Calculated properties

Calculations on the (010) facet of Ag2 Au10 Cu21 Pd3 [Pmmm] with r²SCAN yield a γ_surf of 1.4 J/m2. Calculations on the (10-14) surface of Ba3Sn2Te6 [R-3c] with r²SCAN yield a γ_surf of 0.3 J/m2. With r²SCAN, we obtain for the (010) surface of Ca2SnS4 [Pnma] a γ_surf of 0.6 J/m2. With r²SCAN, we obtain for the (107) facet of Lu4 Pd3 [I4/mmm] a γ_surf of 1.2 J/m2.